monoclinic C8H2O4Cl4 [P2_1/c] by r2SCAN+rVV10 -> electron effective mass 10.00 m_e
rhombohedral BaSnF6 (barium hexafluorostannate) [R-3m] by r²SCAN -> electron effective mass 0.64 m_e
monoclinic AgCuF4 [P2_1/c] by r²SCAN -> electron effective mass 2.60 m_e
KAu3TiSe4 [P-43m] by r2SCAN+rVV10 -> electron effective mass 0.20 m_e
Fr3CoBr5 [I4/mcm] by r2SCAN+U+rVV10 -> electron effective mass 19.00 m_e
tetragonal Ag5GaBr8 [I-4m2] by r2SCAN+rVV10 -> electron effective mass 0.42 m_e
Pb3Ga10GeO20 [C2/m] by r²SCAN -> electron effective mass 0.79 m_e
tetragonal Li2IrF6 (dilithium hexafluoroiridate) [P4_2/mnm] by r²SCAN -> electron effective mass 21.00 m_e
C24H32CdN4O14S2 [P-1] by r2SCAN+rVV10 -> electron effective mass 21.00 m_e
Cs3EuF7 [Cm] by r²SCAN -> electron effective mass 33.00 m_e
monoclinic K3CeU2Se6 [C2/m] by r2SCAN+rVV10 -> electron effective mass 0.48 m_e
orthorhombic SrCuScSe3 [Cmcm] by r²SCAN -> electron effective mass 0.78 m_e
trigonal LiHgGaF6 [P-31c] by r²SCAN -> electron effective mass 0.56 m_e
monoclinic CaMgGe2S6 [C2/c] by r²SCAN -> electron effective mass 0.56 m_e
Rb2CaSnO4 [I-4] by r²SCAN -> electron effective mass 0.46 m_e
Cd(NO3)2·4H2O [Fdd2] by r2SCAN+rVV10 -> electron effective mass 20.00 m_e